Calculated properties

With isotropic Eliashberg theory in PBEsol, we obtain for Cr3Si-type Ti₃Hg a superconducting temperature by isotropic Eliashberg theory of 0.0 K.

With r2SCAN meta-GGA, we obtain for Pt₂O₃F₂ (#12) a volume of 11.6 Å³/atom.